Computed values

Formula	Symmetry	System	Theory	Remark	Result
Fe3InSn2 intermetallic	No. 191	-	PBEsol	not the ground state	N(E) within ~0.2 eV of EF 0.581 states/eV per atom; spin polarization P close to the Fermi level -30.94 %; shear modulus (VRH average) 67.25 GPa; Hill Young's modulus EH 169.6 GPa; C11 223.1 GPa; C12 95.41 GPa
platinum palladium nickel silicide PtPdNi2Si2	No. 99	+0.8% [001] uniaxial strain	LAK	-	N(E) within ~0.2 eV of EF 0.172 states/eV per atom; ΔE vs. the undeformed cell 0.934 meV/atom; applied uniaxial stress (σ > 0 for tension) 2.128 GPa
S1 Se2 Te1 Ti2	No. 156	-	r2SCAN	-	N(E) within ~0.2 eV of EF 0.313 states/eV per atom
AgMnO2	C2/m	+2% biaxial strain in the (100) plane	r2SCAN	not the ground state	N(E) within ~0.2 eV of EF 0.032 states/eV per atom; spin polarization P close to the Fermi level 99.97 %; largest local magnetic moment (spin contribution) 3.506 μ_B; ΔE vs. the undeformed cell 6.278 meV/atom; mean in-plane normal stress in the tension-positive convention 4.061 GPa
Ge1 In2 Se4 Sn1	No. 10	-	r2SCAN	-	N(E) within ~0.2 eV of EF 0.406 states/eV per atom; shear modulus (VRH average) 22.39 GPa; Hill Young's modulus EH 59.40 GPa; ν_VRH 0.327; polycrystalline P-wave velocity 3.768 km s⁻¹; transverse elastic wave velocity in the polycrystal 1.911 km s⁻¹
WFe3Si2	P4/mmm	+0.75% uniaxial strain along [100]	r2SCAN	-	N(E) within ~0.2 eV of EF 0.408 states/eV per atom; ΔE vs. the undeformed cell 0.865 meV/atom; applied uniaxial stress (σ > 0 for tension) 3.343 GPa
Ba2 Cl1 N2	No. 15	-	SG4	-	N(E) within ~0.2 eV of EF 0.455 states/eV per atom
palladium silver selenide Pd5AgSe	No. 123	-	optB88-vdW	doubtful	N(E) within ~0.2 eV of EF 0.570 states/eV per atom